Calculated properties

compound  space group  system  theory  remark  result
MoW₂S₆ (molybdenum tungsten sulfide)  #8  -  GFN1-xTB (tight binding)  -  theoretical energy gap 1.43 eV
BN  P-6m2  sheet, 2 layers  DFT-LDA  -  cleavage energy Ecl 0.34 J m⁻²
KTlAg₆Se₄ (potassium thallium silver selenide)  #8  -  DFT (PBEsol)  doubtful  harmonic mean of the directional hole effective masses 0.378 m₀
Fe-Co compound Fe₃Co₂  #166  (0001) face, slab thickness = 4.1 Å  SevenNet-0 (machine-learned potential)  -  surface energy per unit area 2.33 J m⁻²
AgAl3  -  (100) film, about 10 Å thick ({111} on the underlying cubic axes), with Mg for the outermost Al  DFT (PBE)  -  mean nearest-neighbour distance 2.788 Å; out-of-plane distance between the outermost atoms 7.556 Å; substituent–host nearest-neighbor distance in the film 2.793 Å
Ga₂AsCl  #31  -  revPBE+D3(BJ)  doubtful: the cell's symmetry or starting geometry may have kept it from a lower structure  N(E) within ~0.2 eV of EF 0.049 states/eV per atom
PtPdSi2  P21/m  -  DFT (PBEsol)  -  N(E) within ~0.2 eV of EF 0.236 states/eV per atom
Hf2TiN3  Immm  (010) surface, 4.5 Å film  r2SCAN+rVV10  -  electron work function 2.76 eV